DFT results

According to BLYP, triclinic Al2Mg2CaSe6 (P1) (remark: doubtful: the cell and its end members may not have kept one structure) has a mixing enthalpy with respect to R3 Mg3Al2Se6 and R3 Ca3Al2Se6 of 13.69 meV atom⁻¹.